Computed values

| Formula | Theory | Remark | Result |
|---|---|---|---|
| Fm-3m Al(100) on a R-3m LaCuO2(01-12) substrate, lattice match 2 | r²SCAN+rVV10 | this method failed a lab check: work of separation | interfacial work of separation 1.17 J m⁻² |
| R-3c AlF3(10-14) on a Fm-3m RbBr(100) substrate, lattice match 4 | r²SCAN+rVV10 | - | interfacial work of separation 0.435 J m⁻²; shortest interatomic distance across the interface 2.48 angstrom; dipole-induced potential shift at the interface 2.67 eV |
| Fm-3m Pt(111) on I4/mmm In(110) | r²SCAN+rVV10 | - | interfacial work of separation 3.16 J m⁻²; shortest interatomic distance across the interface 2.63 angstrom; work function of the film minus that of the substrate 1.72 eV |
| Fd-3m PrPt2(100) on a Fm-3m Co(100) substrate | r²SCAN+rVV10 | - | interfacial work of separation 3.14 J m⁻²; shortest interatomic distance across the interface 2.49 angstrom; work function of the film minus that of the substrate -0.249 eV |
| Pm-3m LuMg(100) on an I-42d ZnGeAs2(100) substrate | r²SCAN+rVV10 | this method failed a lab check: work of separation | interfacial work of separation 3.12 J m⁻² |
| R-3 La4Ti3O12(10-14) on an I4/mmm BaO2(001) substrate | r²SCAN+rVV10 | - | interfacial work of separation 0.756 J m⁻²; shortest interatomic distance across the interface 2.13 angstrom; dipole-induced potential shift at the interface 0.952 eV |
| P6_3/mmc Zr(0001) on a P-4m2 Si3Ge(110) [diamond structure (100)] substrate | r²SCAN+rVV10 | this method failed a lab check: work of separation | interfacial work of separation 3.42 J m⁻² |
| P2_1/m HfS3(001) on a F-43m InP(110) substrate | r²SCAN+rVV10 | - | interfacial work of separation 0.237 J m⁻²; shortest interatomic distance across the interface 3.27 angstrom; dipole-induced potential shift at the interface -0.185 eV |